{"formula": "PbGeSi₆C₆Sn₂", "sg": "Pm, monoclinic", "xc": "PET-OMAD-S (machine-learned potential)", "atomic volume [Å3/atom]": 15}
{"formula": "SnPbGe₂Si₂", "sg": "P1, triclinic", "xc": "PET-MAD-S 1.6 (machine-learned potential)", "atomic volume [Å3/atom]": 26}